Crystal; Case; Method; Quadrupole coupling eQVzz/h of ⁷⁵As [MHz]; Net spin on the atom (in its Voronoi cell) [electrons]
ZB AsGa; vacancy-O pair (V_Ga–O_As), charge 0, spin 1, about Cs symmetry, nucleus: As with 4 Ga at 2.45 to 2.48 Å, 4.13 Å from the atom with the most spin, mean of 2 alike; PBEsol on HSE06 geometries; 10.9; 0.036